According to HISS, low-density amorphous InGaZnO₄ (4.75 g/cm³) with one O atom replaced by N (at an O site originally bonded to Zn at 2.06 Å, In at 2.07 Å, In at 2.09 Å) (remark: a learned potential made the glass; not checked against measurements, and a related check on crystals missed; a single hole may be bound too weakly; one site in one model) has an effective correlation energy U of 0.77 eV.